Calculated properties

crystal & symmetry & case & method & remark & result \\
\hline
hydroxylated β-Ga2O3(010), with 5.8 terminal OH and 5.8 bridging OH per nm² & - & O atom (in C2H5O; bonded to C, and to Ga of the surface; accepting an H bond from O) of the adsorbed product of the step OH* + EtOH → OEt* + H2O, coverage 0.73 per nm² & r2SCAN ΔSCF on r2SCAN+rVV10 geometries & not checked against measurements; the product may have lower forms & O 1s core-level binding-energy shift from O bonded to H and C in ethanol vapor -2.71 eV; initial-state part of the O 1s shift (relative to O bonded to H and C in gaseous EtOH) -0.24 eV; final-state (screening) part of the O 1s shift (relative to O bonded to H and C in gaseous EtOH) -2.47 eV \\
monoclinic ZrO$_{2}$(001) surface bearing 7.5 bridging OH groups per nm² & - & etch step *Zr + *OH + HF(g) + NH3(g) → *Zr-F + H2O(g) + NH3(g) (HF turning OH into H2O, with NH3 as the proton's relay), lateral cell size: 1.07 nm² & rev-vdW-DF2//r2SCAN+rVV10 & not checked against measurements; the product is barely a minimum & E(adsorbed products) − E(separated reactants) -1.47 eV \\
hydroxylated α-cristobalite SiO$_{2}$(101) (single silanols, 4.9 OH/nm²) & - & band of the Hf-O stretch of O bonded to B and Hf (one mode per cell) at the reacting site after the step B-O-H* + HfCl4 → B-O-HfCl3* + HCl (earlier: BCl3 binds at O-H and loses Cl as HCl, then H2O replaces the grafted group's Cl with OH, releasing HCl (twice)), slab model with a cell area of 1.6 nm² & DFT (PBEsol) & such values missed their lab check in r2SCAN+rVV10; the product may have lower forms; less sure, as it couples to atoms that were held & band position (harmonic approximation) 608 cm⁻¹ \\
amorphous oxide with a metal composition of In:Ga:Zn = 1:3:6 & - & Zn atom (bonded to 4 O; 3.44 Å from the defect) at interstitial H (charge -1; as H on metal; nearest metals Zn at 1.7 Å, Zn at 1.9 Å, Zn at 2.0 Å, Zn at 3.1 Å and Zn at 3.4 Å) & HSE06 on r2SCAN geometries & such values missed their lab check; a learned potential made the glass; usually not the lowest form at this charge; includes a lasting rearrangement of the glass; the sign means little, as η is near 1 & ⁶⁷Zn quadrupole coupling C_Q (eQV_zz/h) -20.6 MHz \\
clean IrO$_{2}$(110) surface & - & etch step SF6(g) → 3 F (each on 1 Ir) + SF3 (on 1 O) (SF6 breaking its S-F bond), in-plane supercell area: 1.20 nm2 & r2SCAN+rVV10 & a structure isn't fully relaxed & ZPE correction to the activation energy from the adsorbed state -0.08 eV; zero-point correction to the apparent activation barrier, measured from the separated reactants -0.06 eV; ΔE$_{ZPE}$ for the reaction, from isolated reactants to product -0.07 eV \\
(10$\bar{1}$0) LaCl$_{3}$ & - & reaction LaBr3* → La vacancy + LaBr3(g) at a top La atom (originally bonded to 8 Cl), in-plane supercell area: 1.96 nm2 & rev-vdW-DF2//r2SCAN+rVV10 & not checked against measurements & etch product desorption energy 4.53 eV \\
gas-phase insertion WH2Cp2 + SiF2 → WH(SiHF2)Cp2 & - & - & transition-state theory with Eckart tunneling on ωB97M-V//ωB97X-D3(BJ) & this method missed its lab check on rates; may be far slower at low pressure & log10 of the high-pressure-limit rate constant (cm³ molecule⁻¹ s⁻¹) at 100 °C -30.3; log10 of the high-pressure-limit rate constant (cm³ molecule⁻¹ s⁻¹) at 200 °C -27.1; log10 of the high-pressure-limit rate constant (cm³ molecule⁻¹ s⁻¹) at 300 °C -24.9; log10 of the high-pressure-limit rate constant (cm³ molecule⁻¹ s⁻¹) at 400 °C -23.4 \\
inward diffusion of O at the Si/Ti-terminated TiSi(210) surface & - & axes b < c < a, the most weakly bound atom of an adsorbed layer of 5.1 O atoms/nm² (5 per cell), with the others left on the surface, from its most stable site on the surface to that up to 2.15 Å deep & BEEF-vdW + harmonic transition-state theory on rescaled rev-vdW-DF2 geometries and vibrations & not checked against measurements; the saddle leads to a state with a displaced host atom & log₁₀[k(200 °C)/s⁻¹] -6.8; log₁₀[k(300 °C)/s⁻¹] -3.4; log₁₀[k(400 °C)/s⁻¹] -0.9 \\
HfO2 & Pca21 & F on O's site next to F on O's site, charge +1, spin 1/2, on the O site with 3 Hf at a mean 2.10 Å and the O site with 3 Hf at a mean 2.10 Å, about C1 symmetry, nucleus: Hf with 7 O at 2.04 to 2.27 Å, 5.8 Å from the atom with the most spin & r2SCAN on HSE06 geometries & this charge is never the stable one; the electron may be partly the host's own & site spin magnetisation (Voronoi-cell integration) 0.004 electrons \\
amorphous In-Zn oxide (In:Zn = 2:1) & - & In atom (bonded to 5 O; 3.79 Å from the defect) at interstitial H (charge -1; as a hydroxyl; nearest metals Zn at 2.5 Å, In at 2.5 Å, Zn at 2.5 Å, In at 2.9 Å and Zn at 3.1 Å) & LAK on r2SCAN geometries & such values missed their lab check, which had only other elements; a learned potential made the glass; it may ionize in a larger cell; metals trap two of the electrons, and in HSE06 such forms are almost never as stable as charge +1 & C_Q (e²qQ/h) of ¹¹⁵In 294 MHz \\
the aqueous cleavage of the Si-O bond of Si(NH2)(OH)2-OSiH3 (a cluster model of silicon oxynitride) by HF2⁻ with NH4⁺ & - & 3 further explicit waters, etchant at 1 mol/L, its parts already together, an alternative to the lowest path found, associative path & ωB97M-V/C-PCM//B3LYP-D4 & this method missed its lab check; the vibrations don't confirm a saddle & Δ‡G at 25 °C (greatest increase from the reactants or any preceding local minimum) 75.3 kJ/mol \\
the aqueous cleavage of the Si-Si bond of SiF3-SiH2OH (a cluster model of silicon) by water & - & 3 further explicit waters, in pure water, associative path & DLPNO-CCSD(T)/CBS//B3LYP-D4 plus ωB97M-V/SMD solvation & this method missed its lab check; the change with temperature is unreliable & log10 of the Eyring rate constant per bond (s⁻¹) in pure water at 80 °C -3.2; log10 of the Eyring rate constant per bond (s⁻¹) in pure water at 160 °C -1.7 \\